Computed values

| Crystal | Symmetry | Case | Method | Remark | Formation energy [eV atom⁻¹] |
|---|---|---|---|---|---|
| PdCs₂Te₂ | No. 55 | - | r2SCAN+D3(BJ) | - | -0.97 |
| Sn₃HfS₅Se₃ | No. 6 | ultrathin sheet, thickness 1 layer | SCAN+rVV10 | doubtful: it includes the strain energy of another functional's geometry | -0.67 |